Computed values

Crystal & Theory & Result \\
\hline
NC–Si–S–Si–F dimer structure strained by +2% & VASP (PBE, half hole) & N 1s shift -1.20 eV; Si 2p shift of the right atom 1.31 eV \\
H$_3$CO–Si(NH)–O–Si–CH$_3$ surface dimer & VASP (PBE, initial state) & N 1s shift -0.37 eV; Si 2p shift of the right atom 0.53 eV \\
Si(NH)–O–Si dimer capped with NC on the left and H on the right (−1% strain) & VASP (PBE, half hole) & N 1s shift -0.64 eV; Si 2p shift of the left atom 1.59 eV \\
H2N–Si–CH2–Si(O)–OH dimers at +0.5% strain & VASP (PBE, half hole) & N 1s shift -0.63 eV; Si 2p shift of the right atom 1.68 eV \\
HO–Si–CH2–Si–CN dimers at −1% strain & VASP (PBE, half hole) & N 1s shift -0.69 eV; Si 2p shift of the left atom 0.80 eV \\
H$_2$N–Si(NH)–CH$_2$–Si–OH dimer on a +0.5% strained surface & r2SCAN ΔSCF with a full core hole & N 1s shift 0.68 eV; Si 2p shift of the right atom 1.05 eV \\
NC–Si–Si–CH$_3$ surface dimer & VASP (PBE, initial state) & N 1s shift -0.41 eV; Si 2p shift of the right atom -0.03 eV \\
H$_2$N–Si(μ-NH)Si–NH$_2$ dimer structure strained by −2% & VASP (PBE, initial state) & N 1s shift 0.29 eV; Si 2p shift of the right atom 0.42 eV \\